DFT results

Sr4ZnMg (space group P4/mmm) by DFT-HSE06 -> density of states within about 0.2 eV of the Fermi energy 0.770 states/eV per atom, Hill shear modulus 10.13 GPa, VRH-averaged elastic modulus E 25.24 GPa, elastic stiffness coefficient c11 29.80 GPa, elastic stiffness coefficient c12 8.73 GPa, elastic stiffness coefficient c13 12.28 GPa